Calculated properties

Sr2PdZnSb2 [P-6m2] / r2SCAN+rVV10 / net moment: 0.00 μB/atom
Bi2TeF4 [R-3m] / r2SCAN / energy of formation: -1.92 eV/atom